According to r2SCAN on HSE06 geometries, substitutional chromium on the titanium site in anatase TiO2 (No. 141) (charge +2, spin 1, about Cs symmetry, nucleus: Ti with 6 O at 1.86 to 2.02 Å, 3.0 Å from the atom with the most spin, mean of 2 alike) (remark: not checked against measurements; a lower, rearranged state exists; the ground state is unsure) has a quadrupole coupling constant eQV_zz/h for titanium-47 of 12.2 MHz.